Computed values

When the reaction [C6H6N]* + SiH2I2 → I* + [C6H6N]SiH2I at a full inhibitor layer of aniline (bound by aniline → C6H6N* + ½ H2; 5.4 per nm²), less one molecule per cell, on bare Cu(111) (1.48 nm² cell, gas at 10 Pa) is calculated with transition-state theory on optB88-vdW//r2SCAN+rVV10 (remark: not checked against measurements; from a constrained structure, not a true saddle; the top may be a constrained point on the way into the layer; with estimated vibrations), the Arrhenius activation energy of the reaction from the adsorbed state (400 °C) is 1.22 eV, the log10 of the rate constant of the reaction from the adsorbed state in s⁻¹ (400 °C) is 5.0, the log10 of the reverse rate constant in s⁻¹ (400 °C) is -8.8 and the log10 of the reaction probability per collision (400 °C) is -9.0.